Task: estimate the DFT-HSE06 result for O8 W1 Zr3 (No. 1) (remark: doubtful: it includes the strain energy of another functional's geometry).
Answer: formation energy -3.02 eV/atom

Task: estimate the PBEsol+SOC result for ordered Cs₀.₅Li₀.₅AgBr₂ (No. 23) (remark: doubtful: it includes the strain energy of another functional's geometry).
Answer: formation energy -1.07 eV/atom

Q: What does DFT-HSE06 give for Ga2 Pd1 S4 (No. 12) (remark: doubtful: it includes the strain energy of another functional's geometry)?
A: The formation energy is -0.53 eV/atom.

Task: estimate the rev-vdW-DF2 result for Se4 Sn3 Te2 (No. 164).
Answer: formation energy -0.24 eV/atom

Q: What does r2SCAN+D3(BJ)-ATM give for Ta2 Ti1 W3 (No. 65)?
A: The formation energy is -0.03 eV/atom.

Q: What does MACE-MPA-0 (machine-learned potential) give for Ag2 La1 Se4 Y1 (No. 10)?
A: The formation energy is -1.22 eV/atom.

Q: What does PET-OMAD-S (machine-learned potential) give for Cd1 In4 S1 Sb4 (No. 160)?
A: The formation energy is -0.15 eV/atom.

Task: estimate the MACE-MPA-0 (machine-learned potential) result for Hf1 Ir1 Mo1 Zr1 (No. 99).
Answer: formation energy -0.52 eV/atom

Q: What does DFT-PBEsol give for Au1 Mg1 Pd1 (No. 107)?
A: The formation energy is -0.50 eV/atom.

Task: estimate the PET-MAD-S 1.6+D3(BJ) (machine-learned potential) result for Cs2 I6 K1 La1 (No. 225).
Answer: formation energy -1.97 eV/atom

Task: estimate the DFT-r2SCAN result for Ga1 In1 N6 Sc4 (No. 8).
Answer: formation energy -1.40 eV/atom

Task: estimate the mBEEF result for ordered MgS₀.₅Te₀.₅ (No. 160).
Answer: formation energy -1.26 eV/atom

Task: estimate the optB88-vdW result for Cu1 In3 Mg3 Ni2 (No. 189).
Answer: formation energy -0.12 eV/atom

Task: estimate the vdW-DF-cx result for Al1 O3 Sc1 (No. 26) (remark: doubtful: it includes the strain energy of another functional's geometry).
Answer: formation energy -3.49 eV/atom

Task: estimate the DFT-PBEsol result for ordered AlP₀.₅As₀.₂₅Sb₀.₂₅ (No. 115).
Answer: formation energy -0.39 eV/atom

Task: estimate the rVV10 result for Ag1 Cu1 S4 W1 (No. 23).
Answer: formation energy -0.47 eV/atom

Task: estimate the SCAN result for ordered Mg₀.₅Zn₀.₅S₀.₂₅Te₀.₇₅ (No. 25) (remark: doubtful: it includes the strain energy of another functional's geometry).
Answer: formation energy -0.82 eV/atom

Task: estimate the DFT-HSE06 result for Si1 Ti1 V1 (No. 139).
Answer: formation energy -0.43 eV/atom

Q: What does PET-OMAD-S (machine-learned potential) give for Al1 Cu1 Hf2 (No. 38)?
A: The formation energy is -0.26 eV/atom.

Task: estimate the DFT-r2SCAN result for ordered Mg₀.₂Cd₀.₄Zn₀.₄O (No. 160).
Answer: formation energy -1.64 eV/atom

Q: What does MACE-MPA-0 (machine-learned potential) give for In2 N4 Sc1 Y1 (No. 99)?
A: The formation energy is -0.74 eV/atom.

Q: What does DFT-r2SCAN give for RaBe2AsP (Cmcm)?
A: The formation energy is -0.75 eV/atom.

Q: What does DFT-r2SCAN give for ordered Cd₀.₄Zn₀.₆S₀.₆Te₀.₄ (No. 160)?
A: The formation energy is -0.69 eV/atom.

Task: estimate the mBEEF result for Mg1 Pb2 S1 Se2 (No. 44).
Answer: formation energy -0.77 eV/atom